Crystal, Space group, System, Functional, Remark, Result
SrZn₂Ge₂, I4/mmm, at a pressure of 1.5 GPa, PBE, -, cell volume per atom 20.5 Å³ per atom
germanium(II) sulfide, -, "2D form, in-plane ε_xx = ε_yy = -0.75%", r2SCAN, -, theoretical E_g^dir 2.145 eV
Zr₃VN, Cmcm, -, PBEsol, doubtful: it includes the strain energy of another functional's geometry, formation energy from the elements -0.70 eV per atom
IrPt₂PdSi₄, Pm, under biaxial strain of +1% in the (001) plane, PBE, -, cell volume per atom 15.2 Å³ per atom
Cd5SSe2Te2, R3m, +0.5% uniaxial strain along [0001], SevenNet-0 (machine-learned potential), -, "energy relative to the unstrained structure 0.109 meV atom⁻¹; σ (uniaxial, tension positive) 0.222 GPa"
scandium oxysulphide, P6₃/mmc, +1.5% axial strain along [11̄00] at fixed cross-section, PBEsol, -, static dielectric constant κ 17.5
WSSe, P6̄m2, -, PBE+D3(BJ), -, length of lattice vector a 3.212 Å; unit cell dimension c 12.45 Å; mass density 8.800 g/cm^3; nearest-neighbor distance averaged over all atoms 2.472 Å; shortest Se–neighbor distance in the first coordination shell 2.523 Å; maximum first-shell Se–neighbour separation r_max 2.523 Å
Sr₂ZrPbO₆, P4mm, -, PBE, -, mass density 6.178 g/cm^3; nearest-neighbor distance averaged over all atoms 2.201 Å; length of lattice vector a 4.204 Å; unit cell dimension c 8.664 Å; mean Pb-site bond distance (CN = 6) 2.168 Å